First-principles data

C10H13N5OS in C2, #5 was studied in r2SCAN+rVV10, where its magnitude of C_Q(S) equals 37.6 MHz and its highest nuclear quadrupole resonance frequency of sulfur equals 19.4 MHz. KAg2TaSe4 in Ama2 was studied in r2SCAN+rVV10, where its magnitude of C_Q(Ta) equals 345 MHz and its highest nuclear quadrupole resonance frequency of tantalum equals 73.9 MHz. Within r2SCAN+U, CdFeO12P3Ti in R3c, #161 is found to have a magnitude of C_Q(Ti) of 0.715 MHz, a highest nuclear quadrupole resonance frequency of titanium of 0.153 MHz, a principal EFG component V_zz at the P site of 1.78 ×10²¹ V/m² and an EFG asymmetry parameter η at the P site of 0.84. Ba2C6CaN6O6 in R-3, #148 was studied in DFT (r2SCAN), where its magnitude of C_Q(Ca) equals 2.82 MHz, its highest nuclear quadrupole resonance frequency of calcium equals 0.604 MHz, its principal EFG component V_zz at the C site equals 3.10 ×10²¹ V/m², its EFG asymmetry parameter η at the C site equals 0.17, its principal EFG component V_zz at the O site equals 12.1 ×10²¹ V/m² and its EFG asymmetry parameter η at the O site equals 0.94. Within DFT (r2SCAN), InIr2Mo in P4/mmm, #123 is found to have a magnitude of C_Q(In) of 105 MHz and a highest nuclear quadrupole resonance frequency of indium of 17.5 MHz. Cl6KMnRh in P312, #149 was studied in r2SCAN+U+rVV10, where its magnitude of C_Q(Cl) equals 33.7 MHz and its highest nuclear quadrupole resonance frequency of chlorine equals 17.7 MHz. CsGdSe2 in R-3m, #166 was studied in r2SCAN+rVV10, where its magnitude of C_Q(Gd) equals 109 MHz, its highest nuclear quadrupole resonance frequency of gadolinium equals 54.6 MHz, its principal EFG component V_zz at the Se site equals -0.24 ×10²¹ V/m² and its EFG asymmetry parameter η at the Se site equals 0.10. AgCu2S4Ta in P-42m, #111 was studied in DFT (r2SCAN), where its magnitude of C_Q(S) equals 6.55 MHz and its highest nuclear quadrupole resonance frequency of sulfur equals 3.29 MHz. Within DFT (r2SCAN), ZnIn in P63/mmc is found to have a magnitude of C_Q(In) of 88.1 MHz and a highest nuclear quadrupole resonance frequency of indium of 14.7 MHz. Within DFT (r2SCAN), Cu2Ga5Sr in Immm, #71 is found to have a magnitude of C_Q(Cu) of 5.50 MHz and a highest nuclear quadrupole resonance frequency of copper of 2.79 MHz. Within DFT (r2SCAN), B2CrMn5Nb2 in P4/mbm, #127 is found to have a magnitude of C_Q(Cr) of 0.641 MHz, a highest nuclear quadrupole resonance frequency of chromium of 0.321 MHz, a principal EFG component V_zz at the B site of -0.39 ×10²¹ V/m², an EFG asymmetry parameter η at the B site of 0.10, a magnitude of C_Q(B) of 0.386 MHz and a highest nuclear quadrupole resonance frequency of boron of 0.193 MHz. F6NaNiRb2 in I4/mmm, #139 was studied in r2SCAN+U, where its magnitude of C_Q(Na) equals 1.73 MHz, its highest nuclear quadrupole resonance frequency of sodium equals 0.866 MHz, its principal EFG component V_zz at the Ni site equals 15.6 ×10²¹ V/m², its EFG asymmetry parameter η at the Ni site equals 0.00, its magnitude of C_Q(Ni) equals 61.1 MHz and its highest nuclear quadrupole resonance frequency of nickel equals 30.6 MHz. GdNiSn in Pnma was studied in DFT (r2SCAN), where its magnitude of C_Q(Ni) equals 8.97 MHz, its highest nuclear quadrupole resonance frequency of nickel equals 5.08 MHz, its principal EFG component V_zz at the Sn site equals 9.52 ×10²¹ V/m² and its EFG asymmetry parameter η at the Sn site equals 0.03. Within DFT (r2SCAN), CsO8P2Re in P-3, #147 is found to have a magnitude of C_Q(Re) of 1344 MHz, a highest nuclear quadrupole resonance frequency of rhenium of 403 MHz, a principal EFG component V_zz at the P site of -5.67 ×10²¹ V/m² and an EFG asymmetry parameter η at the P site of 0.00. C12H16Cl2N4Ni in P2_1/c, #14 was studied in r2SCAN+rVV10, where its magnitude of C_Q(Cl) equals 12.7 MHz and its highest nuclear quadrupole resonance frequency of chlorine equals 6.34 MHz. Within DFT (r2SCAN), K2NaBrF2 in P4/mmm is found to have a magnitude of C_Q(Na) of 8.17 MHz, a highest nuclear quadrupole resonance frequency of sodium of 4.08 MHz, a principal EFG component V_zz at the Br site of 1.20 ×10²¹ V/m², an EFG asymmetry parameter η at the Br site of 0.00, a magnitude of C_Q(Br) of 8.93 MHz and a highest nuclear quadrupole resonance frequency of bromine of 4.47 MHz.